Calculated properties

## CsRbHgF6 (P3m1, #156), neutral Cs self-interstitial, 27-atom supercell, elemental reference states
PET-MAD-S 1.6 (machine-learned potential) results
formation energy E_f: -2.61 eV

## Cd5S3Te2 (Cm), neutral Cd-on-Te antisite (site 1 of 2), 30-atom cell, from the pure elements
PET-MAD-S 1.6 (machine-learned potential) results
formation energy E_f: 2.87 eV

## VHfTaC3 (P3m1, #156), neutral missing Hf atom (site 1 of 2), 48-atom supercell, elemental reference states
rSCAN results
remark: doubtful: it includes the strain energy of another functional's geometry
formation energy E_f: 6.39 eV

## In6ReO12 (R-3, #148), neutral Cu interstitial defect, 38-atom supercell, elemental reference states
DFT-HSE06 results
formation energy E_f: 2.41 eV

## Y6As5S (C2/m), neutral S interstitial, 36-atom cell, from the pure elements
DFT-r2SCAN results
formation energy E_f: 1.67 eV

## Ta2NbB6 (P-31m), neutral B vacancy, 27-atom cell, from the pure elements
TPSS results
remark: doubtful: it includes the strain energy of another functional's geometry
formation energy E_f: 0.00 eV

## Y5Sc3Sb8 (R-3m, #166), neutral missing Y atom (site 2 of 3), 32-atom supercell, elemental reference states
MS-PBEl results
remark: doubtful: it includes the strain energy of another functional's geometry
formation energy E_f: 4.77 eV

## ZnCo2O4 (Fd-3m), neutral Zn-on-Co antisite, 28-atom cell, from the pure elements
DFT-r2SCAN results
formation energy E_f: 0.81 eV

## MnCrAlO4 (Imma), neutral Mn vacancy, 28-atom cell, from the pure elements
r2SCAN+rVV10 results
formation energy E_f: 5.19 eV

## In4Al2N5As (Cm, #8), neutral missing In atom (site 1 of 4), 36-atom supercell, elemental reference states
DFT-HSE06 results
remark: doubtful: it includes the strain energy of another functional's geometry
formation energy E_f: 3.48 eV

## HfPdZn4 (P6/mmm), neutral B interstitial, 36-atom cell, from the pure elements
SOGGA11 results
remark: doubtful: it includes the strain energy of another functional's geometry
formation energy E_f: 1.32 eV

## GaAlNAs (Cm, #8), neutral missing Al atom (next to 3 N), 36-atom supercell, elemental reference states
vdW-DF2 results
remark: doubtful: it includes the strain energy of another functional's geometry
formation energy E_f: 3.77 eV

## In5P2As2Sb (Cm, #8), neutral Sb-on-In antisite (next to 3 P and 1 Sb), 30-atom supercell, elemental reference states
DFT-PBEsol results
formation energy E_f: 1.65 eV

## Ge2Bi2STe4 (R3m, #160), neutral Bi-on-Ge antisite (next to 3 S), 36-atom supercell, elemental reference states
rVV10 results
formation energy E_f: -0.10 eV

## SrAuAs (P-6m2), neutral As-on-Au antisite, 24-atom cell, from the pure elements
vdW-DF2 results
remark: doubtful: it includes the strain energy of another functional's geometry
formation energy E_f: 1.25 eV

## Ga6N4PAs (P3m1, #156), neutral Ga self-interstitial, 36-atom supercell, elemental reference states
DFT-r2SCAN results
remark: doubtful: the cell, or its vacuum, may be too small for this result
formation energy E_f: 2.76 eV

## AuNi5Te8 (I-4m2, #119), neutral missing Te atom (next to 1 Au and 3 Ni), 28-atom supercell, elemental reference states
PET-OMat-S (machine-learned potential) results
formation energy E_f: 1.11 eV

## PdV2S2Se4 (C2/m, #12), neutral missing Se atom (3-fold site), 27-atom supercell, elemental reference states
PET-OMat-S (machine-learned potential) results
remark: doubtful: it includes the strain energy of another functional's geometry
formation energy E_f: 1.27 eV

## BaPd2Bi3 (R-3m, #166), neutral Bi self-interstitial, 24-atom supercell, elemental reference states
PET-OMAD-S (machine-learned potential) results
formation energy E_f: 0.19 eV

## Sc4SbTe3 (I4/mmm, #139), neutral missing Te atom (site 1 of 2), 32-atom supercell, elemental reference states
DFT (LDA) results
remark: doubtful: it includes the strain energy of another functional's geometry
formation energy E_f: 4.00 eV

## InCrS3, neutral missing In atom in a sheet, 20-atom supercell, elemental reference states
DFT-r2SCAN results
remark: doubtful
formation energy E_f: 4.18 eV

## Pd6NiAg (P4/mmm, #123), neutral Ni-on-Pd antisite (next to 2 Ag, 2 Ni and 8 Pd), 32-atom supercell, elemental reference states
SevenNet-0 (machine-learned potential) results
formation energy E_f: 0.25 eV

## HfTi2SiO8 (P2, #3), neutral missing Ti atom (site 2 of 2), 24-atom supercell, elemental reference states
DFT-PBEsol results
formation energy E_f: 14.99 eV

## In2Ga4P3Sb3 (P3m1, #156), neutral missing In atom (next to 3 P and 1 Sb), 48-atom supercell, elemental reference states
DFT-r2SCAN results
formation energy E_f: 3.40 eV